First-principles data

Within PBEsol, Mo(Zn) Σ3 (112)/[1$\bar{1}$0] symmetric tilt grain boundary, bcc Mo host with Zn at the boundary (one solute atom per 0.73 nm²) (remark: only its sign in r2SCAN was checked against measurements) is found to have an effect of solute on work of separation, per solute atom, Rice-Wang (positive = cohesion-enhancing, negative = embrittling), ground-state solute site on either fracture surface of -1.04 eV.